DFT results

With transition-state theory on HSE06-D3(BJ)//r2SCAN+rVV10, we obtain for the reaction [C2H3O2]* + Hf(MeCp)2Me2 → Me* + [C2H3O2]Hf(MeCp)2Me* (Hf(MeCp)2Me2 = dimethylbis(methylcyclopentadienyl)hafnium) at a full inhibitor layer of acetic acid (bound by AcOH + OH* → C2H3O2* + H2O; 6.7 per nm²), less one molecule per cell, on amorphous HfO₂ with 6.7 OH/nm² (1.19 nm² cell, gas at 10 Pa) (remark: not checked against measurements; one patch of a glass that a learned potential made; with estimated vibrations) a log10 of the rate constant from the adsorbed state in s⁻¹ at 250 °C of -4.2.
With transition-state theory on optB88-vdW//r2SCAN+rVV10, we obtain for the reaction [C2H2N3]H* + Ru(EtCp)2 → [C2H2N3]Ru(EtCp)* + EtCpH (Ru(EtCp)2 = bis(ethylcyclopentadienyl)ruthenium) at a full inhibitor layer of 1,2,4-triazole (bound by triazole → C2H3N3*; 3.8 per nm²), less one molecule per cell, on clean Ru(0001) (1.57 nm² cell, gas at 10 Pa) (remark: not checked against measurements; an unconfirmed saddle; with estimated vibrations) a log10 of the rate constant from the adsorbed state in s⁻¹ at 250 °C of -8.5.